Relaxed structures from a DFT study of Sb on As's site at the As core of the 30° Shockley partial in GaAs (F-43m)

They can include metastable forms and reference structures, such as a clean host or a free molecule. Learned potentials proposed many of the starting structures, and made any amorphous part.

The defect in the dipole's cell (As287Ga288Sb, charge -1, net moment 1 μB), relaxed in r2SCAN:
576
Lattice="21.4436 -19.6645 0.9696 20.3312 19.6645 -0.8532 0 0 16.0337" pbc="T T T"
As 12.492 9.407 -0.363
Ga 28.727 10.223 -0.282
As 17.198 6.134 -0.187
As 24.153 6.122 -0.152
Ga 19.518 6.942 -0.152
Ga 26.459 6.936 -0.204
As 19.49 9.396 -0.163
As 26.429 9.386 -0.206
Ga 14.828 10.214 -0.235
Ga 21.807 10.208 -0.155
As 14.853 12.675 -0.205
Ga 17.264 3.681 -0.123
Ga 24.22 3.671 -0.099
As 21.806 12.663 -0.118
Ga 17.185 13.486 -0.13
Ga 24.118 13.479 -0.144
As 24.142 15.934 -0.069
As 17.245 15.942 -0.043
Ga 19.574 16.776 -0.013
As 12.983 -0.448 0.115
Ga 15.23 0.409 0.052
Ga 26.86 -2.858 0.235
Ga 12.988 -2.915 0.273
As 31.642 -3.584 0.394
Ga 10.742 -6.319 0.479
Ga 31.622 -6.066 0.493
As 10.763 -3.914 0.485
As 8.396 -7.01 0.601
Ga 6.111 -2.901 0.729
Ga 33.998 -2.807 0.862
As 6.12 -0.424 0.921
Ga 3.882 0.439 0.998
As 41.197 -0.424 1.112
Ga 38.916 0.412 1.167
As 4.211 2.886 1.214
As 34.159 -0.366 1.281
Ga 6.571 3.702 1.291
As 6.631 6.158 1.379
Ga 34.489 3.744 1.509
As 34.529 6.184 1.54
Ga 8.982 6.932 1.552
Ga 11.327 10.256 1.615
As 11.426 2.805 1.673
As 32.189 2.994 1.677
As 13.689 6.128 1.716
Ga 29.91 6.995 1.674
As 29.895 9.432 1.698
Ga 13.745 3.669 1.788
As 27.623 6.134 1.792
Ga 16.017 6.944 1.802
As 16 9.401 1.783
As 22.964 9.391 1.844
Ga 18.326 10.213 1.838
Ga 25.274 10.204 1.807
As 25.267 12.654 1.84
As 9.583 -0.625 1.872
As 18.441 2.858 1.905
As 25.383 2.856 1.91
Ga 20.749 3.673 1.917
Ga 27.679 3.678 1.851
As 20.684 6.125 1.86
Ga 22.995 6.938 1.853
As 18.339 12.669 1.876
Ga 20.659 13.487 1.897
As 23.223 -0.419 2.047
As 30.041 -0.408 1.954
Ga 25.521 0.403 2.008
As 20.706 15.942 1.981
Ga 23.023 16.775 1.965
As 16.315 -0.418 2.098
Ga 11.78 0.39 2.062
Ga 18.6 0.409 2.059
As 18.723 -16.789 2.213
Ga 21.035 -15.956 2.182
As 21.046 -3.686 2.189
Ga 16.416 -2.872 2.208
Ga 23.356 -2.87 2.19
As 21.104 -13.501 2.255
Ga 16.499 -12.671 2.314
Ga 23.424 -12.682 2.267
As 16.505 -10.222 2.336
As 23.449 -10.225 2.291
Ga 18.813 -9.406 2.291
Ga 25.773 -9.41 2.336
As 18.792 -6.954 2.273
As 25.767 -6.954 2.306
Ga 14.164 -6.163 2.343
Ga 21.102 -6.138 2.256
As 14.126 -3.71 2.289
As 28.051 -3.678 2.283
Ga 30.371 -2.821 2.32
Ga 28.092 -6.134 2.377
Ga 9.568 -3.023 2.426
Ga 32.167 0.654 2.377
As 30.448 -10.255 2.48
Ga 11.886 -9.46 2.465
As 11.879 -7.026 2.493
As 32.792 -6.932 2.534
Ga 7.241 -6.198 2.622
As 7.254 -3.755 2.683
Ga 35.134 -6.149 2.757
As 35.188 -3.692 2.845
Ga 7.493 0.408 2.811
Ga 37.543 -2.891 2.942
As 2.797 -0.425 2.993
Ga 0.523 0.421 3.045
As 37.782 -0.438 3.155
Ga 35.501 0.363 3.25
As 7.795 2.833 3.273
As 35.614 2.851 3.463
Ga 10.175 3.592 3.605
As 10.163 6.078 3.586
Ga 33.381 6.987 3.565
As 12.495 9.408 3.646
Ga 31.083 3.848 3.691
As 31.051 6.262 3.683
Ga 12.493 6.932 3.694
Ga 28.739 10.228 3.723
As 14.936 2.854 3.836
As 28.841 2.861 3.842
As 17.193 6.128 3.822
Ga 26.466 6.95 3.802
As 19.492 9.395 3.844
As 26.435 9.401 3.801
Ga 14.827 10.221 3.775
As 14.847 12.684 3.806
As 21.919 2.855 3.932
Ga 17.256 3.673 3.887
Ga 24.22 3.672 3.908
As 24.161 6.126 3.855
Ga 19.514 6.941 3.856
Ga 21.81 10.212 3.853
As 21.819 12.668 3.888
Ga 17.179 13.489 3.884
Ga 24.134 13.49 3.863
As 24.18 15.947 3.935
Ga 22.063 0.404 4.042
Ga 28.913 0.381 3.979
As 17.234 15.944 3.978
Ga 19.563 16.775 4.002
As 12.81 -0.44 4.137
As 19.772 -0.416 4.065
As 26.629 -0.421 4.056
Ga 15.104 0.407 4.066
As 22.177 -16.782 4.179
Ga 17.575 -15.965 4.235
Ga 24.509 -15.952 4.195
As 17.579 -3.69 4.215
As 24.532 -3.691 4.219
Ga 19.879 -2.868 4.182
As 17.64 -13.506 4.301
As 24.582 -13.495 4.273
Ga 19.95 -12.684 4.268
Ga 26.915 -12.68 4.343
As 19.967 -10.227 4.293
Ga 22.282 -9.41 4.292
As 15.329 -6.963 4.339
As 22.267 -6.956 4.27
Ga 17.632 -6.141 4.278
Ga 24.586 -6.143 4.295
Ga 12.951 -2.892 4.283
Ga 26.848 -2.865 4.252
As 13.053 -10.244 4.445
As 26.949 -10.219 4.355
Ga 15.35 -9.41 4.351
As 29.297 -6.933 4.407
As 31.657 -3.583 4.399
Ga 29.285 -9.407 4.459
Ga 10.693 -6.167 4.48
Ga 31.628 -6.066 4.5
As 10.663 -3.709 4.485
As 8.393 -6.991 4.61
Ga 6.168 -2.894 4.736
As 6.366 -0.43 4.848
Ga 34.037 -2.846 4.855
Ga 4.061 0.416 4.947
Ga 32.251 0.649 4.861
As 41.144 -0.424 5.144
Ga 38.859 0.413 5.212
As 4.244 2.874 5.21
As 34.372 -0.433 5.278
Ga 6.602 3.669 5.28
As 6.646 6.136 5.372
Ga 34.51 3.748 5.486
As 34.538 6.186 5.545
As 32.226 2.973 5.639
Ga 8.989 6.926 5.557
Ga 11.327 10.255 5.623
As 11.399 2.8 5.687
As 13.683 6.12 5.728
Ga 29.904 7.009 5.713
As 29.892 9.445 5.719
Ga 13.726 3.656 5.804
Ga 27.671 3.685 5.829
As 27.619 6.141 5.8
Ga 16.012 6.94 5.81
As 16 9.398 5.789
Ga 18.327 10.21 5.845
Ga 25.273 10.204 5.817
As 30.241 -0.352 5.948
As 18.439 2.858 5.912
As 25.377 2.857 5.919
Ga 20.748 3.672 5.925
As 20.683 6.124 5.867
Ga 22.995 6.938 5.858
As 22.964 9.39 5.852
As 18.345 12.666 5.881
As 25.265 12.653 5.854
Ga 20.666 13.489 5.901
Ga 18.592 0.407 6.043
Ga 25.485 0.403 6.046
As 20.721 15.944 5.98
Ga 23.041 16.783 5.961
As 16.303 -0.418 6.065
As 23.198 -0.422 6.073
Ga 11.601 0.373 6.121
As 18.713 -16.788 6.226
Ga 21.03 -15.957 6.195
As 21.041 -3.687 6.202
Ga 16.405 -2.871 6.205
Ga 23.351 -2.871 6.202
As 21.101 -13.5 6.265
Ga 16.505 -12.666 6.319
Ga 23.422 -12.678 6.277
As 16.506 -10.218 6.347
As 23.451 -10.221 6.3
Ga 18.813 -9.404 6.302
Ga 25.777 -9.404 6.347
As 18.79 -6.953 6.285
As 25.775 -6.946 6.315
Ga 14.16 -6.154 6.344
Ga 21.1 -6.139 6.268
As 14.114 -3.703 6.284
As 28.075 -3.659 6.288
Ga 30.4 -2.784 6.318
Ga 11.879 -9.439 6.449
As 11.867 -7.001 6.449
Ga 28.104 -6.12 6.383
As 30.45 -10.26 6.488
As 32.788 -6.933 6.545
Ga 7.236 -6.194 6.64
Ga 9.537 -2.967 6.565
As 7.241 -3.758 6.721
Ga 35.129 -6.148 6.777
As 35.173 -3.69 6.88
As 2.87 -0.416 6.935
Ga 7.41 0.406 6.946
Ga 37.524 -2.88 6.961
As 9.581 -0.602 7.036
Ga 0.582 0.419 7.007
As 37.695 -0.42 7.206
Ga 35.404 0.442 7.337
As 7.766 2.84 7.3
As 35.597 2.899 7.483
Ga 10.154 3.586 7.619
As 10.158 6.074 7.599
Ga 33.375 6.987 7.567
Ga 31.085 3.728 7.676
As 31.071 6.179 7.678
Ga 12.488 6.931 7.703
As 12.494 9.407 7.654
Ga 28.726 10.237 7.734
As 14.942 2.847 7.843
As 28.813 2.885 7.84
As 17.195 6.131 7.83
Ga 26.459 6.942 7.813
As 26.43 9.393 7.811
Ga 14.829 10.215 7.782
As 14.855 12.676 7.811
Ga 28.999 0.441 7.912
As 21.916 2.853 7.942
Ga 17.253 3.677 7.893
Ga 24.219 3.672 7.918
As 24.154 6.125 7.865
Ga 19.515 6.941 7.864
As 19.491 9.396 7.853
Ga 21.808 10.211 7.861
As 21.812 12.666 7.898
Ga 17.187 13.487 7.886
Ga 24.124 13.489 7.872
As 24.158 15.943 7.949
As 26.701 -0.409 8.032
As 17.249 15.942 7.973
Ga 19.581 16.776 8.001
As 12.899 -0.435 8.109
As 19.735 -0.416 8.075
Ga 15.161 0.398 8.063
Ga 22.031 0.4 8.058
As 22.192 -16.784 8.179
Ga 17.576 -15.959 8.25
Ga 24.525 -15.959 8.192
As 17.562 -3.686 8.222
As 24.541 -3.683 8.224
Ga 19.865 -2.868 8.191
As 17.638 -13.502 8.311
As 24.589 -13.501 8.273
Ga 19.949 -12.682 8.277
Ga 26.925 -12.697 8.34
As 19.969 -10.226 8.301
Ga 22.285 -9.408 8.3
As 15.315 -6.96 8.346
As 22.272 -6.953 8.277
Ga 17.62 -6.138 8.286
Ga 24.591 -6.137 8.301
Ga 12.953 -2.891 8.291
Ga 26.86 -2.857 8.252
As 13.035 -10.232 8.444
As 26.952 -10.23 8.359
Ga 15.34 -9.41 8.359
As 29.294 -6.935 8.416
As 31.642 -3.585 8.41
Ga 29.284 -9.41 8.465
Ga 10.728 -6.256 8.49
Ga 31.622 -6.067 8.51
As 10.718 -3.848 8.495
As 8.396 -6.995 8.62
Ga 6.127 -2.871 8.753
Ga 33.998 -2.808 8.879
As 6.212 -0.406 8.928
Ga 3.955 0.425 8.989
As 41.206 -0.424 9.118
Ga 38.923 0.412 9.179
As 4.225 2.879 9.228
As 34.158 -0.367 9.299
Ga 6.59 3.675 9.296
As 6.64 6.14 9.389
Ga 34.488 3.745 9.524
As 34.528 6.185 9.554
Ga 8.985 6.929 9.565
Ga 11.328 10.256 9.63
As 11.417 2.798 9.693
As 32.188 2.994 9.693
As 13.687 6.126 9.733
Ga 29.909 6.997 9.689
As 29.893 9.434 9.711
Ga 13.731 3.664 9.806
As 27.623 6.134 9.807
Ga 16.014 6.943 9.818
As 16 9.401 9.799
Ga 25.272 10.205 9.824
As 18.434 2.857 9.92
As 25.383 2.856 9.926
Ga 20.744 3.671 9.933
Ga 27.679 3.679 9.867
As 20.681 6.124 9.876
Ga 22.993 6.937 9.869
As 22.962 9.389 9.861
Ga 18.325 10.213 9.854
As 18.34 12.669 9.892
As 25.265 12.654 9.859
Ga 20.66 13.488 9.912
As 9.511 -0.61 9.979
As 30.041 -0.409 9.971
Ga 25.521 0.403 10.024
As 20.709 15.943 9.997
Ga 23.027 16.777 9.977
As 16.285 -0.417 10.104
As 23.222 -0.419 10.062
Ga 11.696 0.369 10.085
Ga 18.577 0.406 10.071
As 18.726 -16.789 10.227
Ga 21.039 -15.958 10.195
As 21.044 -3.686 10.203
Ga 16.401 -2.869 10.224
Ga 23.355 -2.87 10.206
As 21.106 -13.502 10.269
Ga 16.499 -12.67 10.33
Ga 23.426 -12.683 10.279
As 23.45 -10.226 10.306
Ga 18.812 -9.405 10.307
Ga 25.774 -9.411 10.348
As 18.79 -6.953 10.288
As 25.767 -6.954 10.321
Ga 21.101 -6.138 10.272
As 14.108 -3.699 10.301
As 28.052 -3.678 10.299
Ga 30.372 -2.821 10.336
As 16.504 -10.22 10.35
Ga 14.156 -6.152 10.36
Ga 28.093 -6.134 10.393
Ga 32.167 0.655 10.394
As 30.449 -10.257 10.496
Ga 11.881 -9.448 10.474
As 11.869 -7.012 10.493
Ga 9.546 -2.968 10.476
As 32.792 -6.932 10.55
Ga 7.236 -6.192 10.643
As 7.248 -3.754 10.711
Ga 35.135 -6.149 10.773
As 35.189 -3.692 10.861
Ga 7.52 0.401 10.923
Ga 37.545 -2.891 10.956
As 2.815 -0.421 10.98
Ga 0.537 0.42 11.046
As 37.784 -0.437 11.167
Ga 35.503 0.364 11.264
As 7.784 2.842 11.309
As 35.615 2.852 11.478
Ga 10.164 3.594 11.613
As 10.163 6.08 11.605
Ga 33.381 6.988 11.577
Ga 31.083 3.847 11.707
As 31.051 6.261 11.697
Ga 12.492 6.935 11.709
As 12.495 9.41 11.663
Ga 28.738 10.219 11.738
As 17.192 6.126 11.839
Ga 26.465 6.946 11.818
As 26.432 9.395 11.817
Ga 14.827 10.222 11.791
As 14.847 12.685 11.822
As 14.933 2.85 11.852
As 21.917 2.853 11.947
As 28.841 2.861 11.858
Ga 17.253 3.671 11.904
Ga 24.219 3.67 11.924
As 24.159 6.123 11.871
Ga 19.512 6.939 11.873
As 19.49 9.394 11.861
Ga 21.807 10.21 11.869
As 21.813 12.666 11.905
Ga 17.179 13.489 11.899
Ga 24.127 13.486 11.879
Ga 28.913 0.381 11.995
As 17.233 15.945 11.993
As 24.168 15.944 11.957
Ga 19.562 16.777 12.015
As 19.767 -0.418 12.071
As 26.629 -0.422 12.071
Ga 15.093 0.401 12.087
Ga 22.06 0.402 12.054
As 22.179 -16.783 12.192
Ga 17.576 -15.965 12.25
Ga 24.51 -15.952 12.202
As 17.577 -3.69 12.225
As 24.532 -3.691 12.234
Ga 19.877 -2.869 12.196
As 12.794 -0.442 12.16
As 17.64 -13.507 12.316
As 24.583 -13.496 12.286
Ga 19.95 -12.684 12.282
Ga 26.915 -12.679 12.345
As 19.967 -10.228 12.308
Ga 22.283 -9.411 12.306
As 15.328 -6.963 12.35
As 22.267 -6.956 12.285
Ga 17.631 -6.141 12.292
Ga 24.586 -6.144 12.31
Ga 12.947 -2.894 12.311
Ga 26.848 -2.866 12.268
As 26.949 -10.218 12.366
Ga 15.349 -9.411 12.365
As 29.298 -6.932 12.423
As 31.658 -3.583 12.415
As 13.051 -10.243 12.452
Ga 29.285 -9.407 12.473
Ga 10.695 -6.19 12.498
Ga 31.628 -6.066 12.516
As 10.666 -3.74 12.5
As 8.39 -7.003 12.625
Ga 6.154 -2.901 12.757
Ga 34.038 -2.846 12.871
As 6.292 -0.428 12.892
Ga 32.252 0.65 12.877
Ga 4.007 0.423 12.972
As 41.149 -0.423 13.149
Ga 38.863 0.413 13.222
As 4.229 2.88 13.228
As 34.374 -0.432 13.293
Ga 6.578 3.705 13.281
As 6.637 6.16 13.386
Ga 34.51 3.749 13.502
As 34.537 6.188 13.559
Ga 8.985 6.932 13.571
Ga 11.327 10.257 13.639
As 11.411 2.824 13.708
As 32.226 2.974 13.656
As 13.687 6.131 13.745
Ga 29.904 7.003 13.729
As 29.892 9.438 13.734
Ga 13.74 3.672 13.819
Ga 27.67 3.683 13.845
As 27.618 6.137 13.817
Ga 16.016 6.945 13.827
As 16.001 9.402 13.806
Ga 25.266 10.188 13.833
As 18.441 2.856 13.927
As 25.376 2.855 13.935
Ga 20.749 3.669 13.941
As 20.681 6.121 13.884
Ga 22.992 6.932 13.875
As 22.957 9.382 13.869
Ga 18.327 10.211 13.862
As 25.248 12.634 13.87
As 18.342 12.666 13.898
Ga 20.662 13.488 13.918
As 30.241 -0.351 13.965
As 20.711 15.943 13.999
Ga 23.025 16.782 13.979
As 16.32 -0.423 14.074
As 23.197 -0.423 14.086
Ga 18.604 0.406 14.055
Ga 25.484 0.402 14.061
As 18.712 -16.788 14.241
Ga 21.029 -15.956 14.208
As 21.042 -3.688 14.215
Ga 16.417 -2.875 14.222
Ga 23.351 -2.873 14.217
Ga 11.734 0.428 14.195
As 21.101 -13.5 14.28
Ga 16.505 -12.668 14.335
Ga 23.422 -12.677 14.29
As 23.45 -10.22 14.315
Ga 18.813 -9.406 14.317
As 18.79 -6.954 14.299
As 25.775 -6.946 14.33
Ga 21.1 -6.14 14.283
As 14.128 -3.716 14.295
As 28.074 -3.658 14.304
Ga 30.4 -2.784 14.335
As 16.506 -10.219 14.361
Ga 25.777 -9.405 14.36
Ga 14.166 -6.167 14.36
Ga 28.104 -6.12 14.399
As 30.45 -10.256 14.505
Ga 11.884 -9.458 14.464
As 11.876 -7.024 14.462
As 32.789 -6.931 14.562
Ga 9.537 -3.137 14.597
Ga 7.219 -6.236 14.654
As 7.214 -3.805 14.736
Ga 35.129 -6.147 14.793
As 35.172 -3.689 14.896
Ga 37.523 -2.879 14.977
As 2.836 -0.415 14.963
Ga 0.556 0.42 15.029
Ga 7.193 0.5 14.988
Sb 9.506 -0.598 15.197
As 37.699 -0.419 15.22
As 7.724 2.891 15.315
Ga 35.406 0.443 15.352
As 35.597 2.9 15.499
Ga 10.148 3.589 15.636
As 10.151 6.077 15.616
Ga 33.377 6.982 15.585
Ga 31.085 3.727 15.693
As 31.071 6.178 15.696
Ga 12.486 6.931 15.72
Ga 28.998 0.44 15.929
As 14.954 2.852 15.859
As 28.813 2.884 15.857
As 26.699 -0.41 16.049
As 21.917 2.852 15.959
As 19.743 -0.417 16.091
Ga 22.037 0.4 16.074
As 22.183 -16.783 16.197
Ga 24.513 -15.952 16.208
As 17.571 -3.69 16.238
As 24.541 -3.684 16.24
Ga 19.872 -2.869 16.207
Ga 17.576 -15.959 16.266
As 17.638 -13.502 16.328
As 24.584 -13.496 16.291
Ga 19.949 -12.682 16.293
As 19.969 -10.226 16.318
Ga 22.285 -9.408 16.316
As 22.272 -6.953 16.294
Ga 17.625 -6.143 16.303
Ga 24.592 -6.138 16.318
Ga 26.917 -12.686 16.358
As 26.949 -10.223 16.377
Ga 15.342 -9.417 16.376
As 15.321 -6.967 16.363
As 29.293 -6.933 16.433
As 13.038 -10.239 16.464
Ga 29.283 -9.407 16.482
